DFT results

We ran HSE06 on Ba3 Sn2 [P43212] and found that its volume is 40.2 Å³/atom.
When Ir2 Sn2 Sr3 [Pbcm] is calculated with r2SCAN, the volume is 27.0 Å³/atom.